wurtzite AlN (space group P63mc), Hf on Al's site next to Zn on Al's site, charge +1, spin 1/2, about Cs symmetry, nucleus: N with 3 Al at 1.90 Å and 1 Zn at 2.19 Å, with the most spin
functional: PBEsol on HSE06 geometries
isotropic ¹⁴N hyperfine coupling a: 10.1 MHz
axial ¹⁴N hyperfine coupling b (A∥ = a + 2b): 18.8 MHz
quadrupole coupling eQVzz/h of ¹⁴N: 3.76 MHz
net spin on the atom (in its Voronoi cell): 0.397 electrons